rigid-ion Morse (force field) run on Ba2TiGeO6 (P4/mmm) finished: shear modulus (VRH average) = 91.53 GPa, VRH Young's modulus = 233.8 GPa, c11 = 335.5 GPa, c12 = 46.31 GPa, c13 = 143.6 GPa, c33 = 235.2 GPa